- Sc2BiSbTe6 in Pm: PET-OMat-S+D3(BJ) (machine-learned potential) lowest optical phonon at the zone centre (negative if imaginary) 45.03 cm⁻¹
- B2 VRu in Pm-3m, In substituting for V, 6.25% In: r²SCAN lattice constant a 3.001 Å, mean distance from the doped site to its 8 nearest neighbours 2.697 Å, change in volume per atom 1.560 %